compound	case	functional	remark	result
free-standing (011) slab of polar orthorhombic (Pca21) HfO₂ with 6 cation layers	polar c axis, F⁻ adsorption on the positive face and F-for-O substitution on the negative face, 1 of each per 37 Å² surface cell	HSE06 on r2SCAN+rVV10 geometries	this method missed its lab check; the k-mesh can miss a band edge	ionisation energy from the bulk band edge (polarisation's positive face) 9.52 eV; bulk-referenced ionization potential of the negatively polarized surface 7.42 eV
unsupported (110) nanosheet comprising 8 cationic layers of m-Hf₀.₅Zr₀.₅O₂ (P21/c)	Hf and Zr on alternate atomic planes, top and bottom surfaces each with 3 O exchanged for 3 NH per 38 Å² cell	one-shot HSE06 on r2SCAN+rVV10 orbitals and geometries	not checked against measurements; sensitive to the arrangement of H; the k-mesh can miss a band edge	energy from the valence band maximum to the vacuum level (average of both surfaces) 5.70 eV; electron affinity referenced to the mean vacuum level of the two surfaces 1.14 eV; calculated band-gap energy (counting any surface states) 4.55 eV
3-cation-layer free-standing (111) slab of cubic P4̄3m ZrO₂	unpassivated, symmetry enforced	one-shot HSE06 on r2SCAN+rVV10 orbitals and geometries	this method missed its lab check; keeps its phase only while its symmetry is held; the k-mesh can miss a band edge	ionization energy (IE) from the bulk VBM to the higher of the two faces' vacuum levels 8.37 eV; E_vac − E_VBM(bulk) on the side with the lower vacuum level 8.31 eV